| Compound | Space group | Case | Theory | Result |
|---|---|---|---|---|
| Ga4AlN3As2 | Cm | - | HSE | electronic density of states near the Fermi level (within about 0.2 eV) 0.017 states/eV per atom |
| Zn₂Cd₂SeTe₃ | #25 | - | PET-OMat-S+D3(BJ) (machine-learned potential) | ΔH_f -0.4 eV atom⁻¹ |
| Li₂HPS₄ | #1 | -3% [100] uniaxial strain | HSE | calculated lowest direct band-gap energy E_dir 3.763 eV; strain energy 1.282 meV per atom; σ (uniaxial, tension positive) -0.668 GPa |
| CsH₃Cd₂S₂O₁₀ | #12 | same cell size and shape as CsH₃Cu₂S₂O₁₀ | r²SCAN | calculated lowest direct band-gap energy E_dir 4.148 eV |
| Pd₂Pt₂Ba₂Sb₃ | #119 | - | r²SCAN | ΔH_f -0.9 eV atom⁻¹ |
| GaInB₄ | #71 | - | RPA@r2SCAN | ΔH_f 0.5 eV atom⁻¹ |
| Sn₃Ru₂La₃ | #12 | - | PET-OMat-S (machine-learned potential) | bulk elastic modulus 66 GPa |
| CrLaC₂ | #38 | external pressure of 8 GPa | GGA-PBEsol | cell parameter a 3.968 Å; b-axis length 4.595 Å; length of lattice vector c 5.887 Å; ρ_calc 6.651 g cm⁻³; mean nearest-neighbour distance 1.856 Å; distance from carbon to the closest atom in its first coordination shell 1.437 Å |
| AlCo₅IrMo | #38 | -0.5% (100) biaxial strain | MACE-MPA-0 (machine-learned potential) | mean atomic volume 12 Å3/atom |
| IrF2I2 | Cmmm | - | r2SCAN+rVV10 | ΔH_f -1.1 eV atom⁻¹ |
| RhYH₆ | #166 | -3% [0001] uniaxial strain | WC | strain energy 2.814 meV per atom; σ (uniaxial, tension positive) -3.429 GPa |
| InB2P2Sb | P3m1 | on the lattice of GaB2P2Sb | WC+SOC | electronic density of states near the Fermi level (within about 0.2 eV) 0.163 states/eV per atom |